Computed values

- O vacancy in the near-interface region of SiO2 on polar-face 4H-SiC, depth 2.5 Å in a-SiO2 from interface 2 with the C face (000-1) of 4H-SiC, site with 2 Si neighbours: HISS (remark: one site in one model; shallow levels aren't counted) stable charge with the Fermi level at the VBM of 4H-SiC 2 e, stable charge with the Fermi level at the CBM of 4H-SiC 0.00 e